Calculated properties

At the mBEEF level, In6Al7(10-11) [R-3m, #166] (14.3 Å slab) shows a computed band gap of 0.0 eV.
At the DFT (r2SCAN) level, a neutral vacancy on the phosphorus sublattice (site 6 of 7) in Ta3Nb2Mo2P7 [P3m1, #156] (calculated in a cell of 42 atoms) shows a density of states within about 0.4 eV of the Fermi level of 0.420 states/eV per atom.